TiSi2C3 [P63mc], +3% uniaxial strain along [0001], other dimensions held | r2SCAN | mean distance to the nearest neighbour: 1.933 Å | shortest distance from C to its first shell of neighbours: 1.915 Å | longest distance from C to its first shell of neighbours: 2.146 Å
Li1 S1 Sb1 Se1 [No. 6], +1.5% shear strain between [001] and [010] | PBEsol | mean distance to the nearest neighbour: 2.549 Å | shortest distance from Sb to its first shell of neighbours: 2.387 Å | longest distance from Sb to its first shell of neighbours: 2.387 Å
Al3 In2 N5 [No. 160], +2% biaxial strain in the (0001) plane, other dimensions held | r2SCAN | mean distance to the nearest neighbour: 1.948 Å | shortest distance from In to its first shell of neighbours: 2.110 Å | longest distance from In to its first shell of neighbours: 2.198 Å
SnSi2 [C2/m], on the lattice of GeSi2 | r2SCAN | mean distance to the nearest neighbour: 2.311 Å | mean distance from the Sn site to its 4 nearest neighbours: 2.514 Å
Sc2AgGa3 [P3m1], on the lattice of Sc2CuGa3 | r2SCAN | mean distance to the nearest neighbour: 2.599 Å | mean distance from the Ag site to its 10 nearest neighbours: 2.786 Å
Cd3 Mg1 S4 [No. 12], on the lattice of MgCd3Se4 | r2SCAN | mean distance to the nearest neighbour: 2.645 Å | mean distance from the S site to its 6 nearest neighbours: 2.828 Å
YLu3S8 [P1], on the lattice of YSc3S8 | PBEsol | mean distance to the nearest neighbour: 2.427 Å | mean distance from the Lu site to its 7 nearest neighbours: 2.659 Å
Mo1 O2 [No. 136], on the lattice of VO2 | r2SCAN | mean distance to the nearest neighbour: 1.860 Å | mean distance from the Mo site to its 6 nearest neighbours: 1.924 Å
Ba1 Ge2 Pd1 Si1 [No. 107], +3% biaxial strain in the (100) plane, other dimensions held | r2SCAN | mean distance to the nearest neighbour: 2.763 Å | shortest distance from Ge to its first shell of neighbours: 2.570 Å | longest distance from Ge to its first shell of neighbours: 2.747 Å
Ca1 Cs1 H4 Rb1 [No. 107], +1.5% shear strain between [100] and [001] | r2SCAN | mean distance to the nearest neighbour: 2.505 Å | shortest distance from Cs to its first shell of neighbours: 3.034 Å | longest distance from Cs to its first shell of neighbours: 3.259 Å
Cu3 Si1 Zr2 [No. 166], on the lattice of Zr2Rh3Si | r2SCAN | mean distance to the nearest neighbour: 2.606 Å | mean distance from the Cu site to its 12 nearest neighbours: 2.790 Å
Ag2 Ca1 La1 [No. 225], on the lattice of CaMg2La | r2SCAN | mean distance to the nearest neighbour: 3.443 Å | mean distance from the Ag site to its 8 nearest neighbours: 3.443 Å
Au1 Cs2 F6 K1 [No. 225], on the lattice of Cs2KCuF6 | r2SCAN | mean distance to the nearest neighbour: 2.335 Å | mean distance from the Au site to its 6 nearest neighbours: 2.091 Å
wurtzite AlN [No. 186], +2.25% shear strain between [0001] and [1-100] | r2SCAN | mean distance to the nearest neighbour: 1.883 Å | shortest distance from Al to its first shell of neighbours: 1.882 Å | longest distance from Al to its first shell of neighbours: 1.899 Å
Cu3PSe4 [P-43m], +1% biaxial strain in the (001) plane, other dimensions held | r2SCAN | mean distance to the nearest neighbour: 2.362 Å | shortest distance from Cu to its first shell of neighbours: 2.402 Å | longest distance from Cu to its first shell of neighbours: 2.405 Å
ScAu5 [F-43m], on the lattice of YAu5 | PBEsol | mean distance to the nearest neighbour: 2.872 Å | mean distance from the Sc site to its 16 nearest neighbours: 3.222 Å
C4 Ge1 Si3 [No. 115], +3% uniaxial strain along [001], other dimensions held | r2SCAN | mean distance to the nearest neighbour: 1.918 Å | shortest distance from Ge to its first shell of neighbours: 1.977 Å | longest distance from Ge to its first shell of neighbours: 1.977 Å
As5 Ga6 P1 [No. 21], on the lattice of Al6PAs5 | r2SCAN | mean distance to the nearest neighbour: 2.426 Å | mean distance from the Ga site to its 4 nearest neighbours: 2.444 Å
N4 Nb1 Ru1 Ti2 [No. 156], on the lattice of NbMo2RuN4 | PBEsol | mean distance to the nearest neighbour: 2.150 Å | mean distance from the Ti site to its 6 nearest neighbours: 2.155 Å
cubic HfV₂, on the lattice of TaV2 | r2SCAN | mean distance to the nearest neighbour: 2.655 Å | mean distance from the Hf site to its 16 nearest neighbours: 2.976 Å
As2 Ba1 Ni1 V1 [No. 119], on the lattice of BaVNiP2 | r2SCAN | mean distance to the nearest neighbour: 2.567 Å | mean distance from the As site to its 4 nearest neighbours: 2.380 Å
N4 Ta1 Y3 [No. 65], on the lattice of Sc3TaN4 | PBEsol | mean distance to the nearest neighbour: 2.154 Å | mean distance from the Y site to its 6 nearest neighbours: 2.247 Å
Au1 Ga1 Ti1 [No. 216], on the lattice of HfAuGa | r2SCAN | mean distance to the nearest neighbour: 2.695 Å | mean distance from the Ti site to its 4 nearest neighbours: 2.695 Å
Sb2 Se3 [No. 2], on the lattice of Sb2S3 | rVV10 | mean distance to the nearest neighbour: 2.643 Å | mean distance from the Se site to its 2 nearest neighbours: 2.661 Å
hexagonal Ga₂S₃, +2% biaxial strain in the (0001) plane | r2SCAN (remark: doubtful: two programs disagree under PBEsol) | mean distance to the nearest neighbour: 2.251 Å | shortest distance from Ga to its first shell of neighbours: 2.209 Å
P2 S1 Se3 Zr4 [No. 6], -2.25% uniaxial strain along [100], other dimensions held | r2SCAN+D3(BJ) | mean distance to the nearest neighbour: 2.609 Å | shortest distance from P to its first shell of neighbours: 2.603 Å | longest distance from P to its first shell of neighbours: 2.639 Å
Ge5 Si2 Sn1 [No. 35], +4.5% biaxial strain in the (001) plane, other dimensions held | r2SCAN | mean distance to the nearest neighbour: 2.532 Å | shortest distance from Ge to its first shell of neighbours: 2.506 Å | longest distance from Ge to its first shell of neighbours: 2.651 Å
BaSrNi2Si2 [P4mm], on the lattice of BaCaNi2Si2 | PBEsol | mean distance to the nearest neighbour: 2.576 Å | mean distance from the Sr site to its 9 nearest neighbours: 3.195 Å
Al1 Co2 Sc1 [No. 225], on the lattice of ScCo2Sn | PBEsol | mean distance to the nearest neighbour: 2.649 Å | mean distance from the Al site to its 8 nearest neighbours: 2.649 Å
Ce1 Mg1 Sn1 [No. 139], +3% biaxial strain in the (100) plane, other dimensions held | PBEsol | mean distance to the nearest neighbour: 3.167 Å | shortest distance from Sn to its first shell of neighbours: 3.125 Å | longest distance from Sn to its first shell of neighbours: 3.301 Å
Ti3Pt4 [I4/mmm], on the lattice of Ti3Cu4 | r2SCAN | mean distance to the nearest neighbour: 2.525 Å | mean distance from the Pt site to its first shell of neighbours: 2.737 Å
Cd1 Ir7 [No. 225], on the lattice of Ir7In | r2SCAN | mean distance to the nearest neighbour: 2.752 Å | mean distance from the Cd site to its 12 nearest neighbours: 2.752 Å